When β-strontium disilicide [I4_1/amd] is calculated with r2SCAN, Reuss's bound at 300 K, the Reuss bulk modulus KR at 300 K (r2SCAN) is 51.9 GPa. When SrSi2 (SrSi2 type, P4332) is measured, the bulk modulus is 50.3 GPa.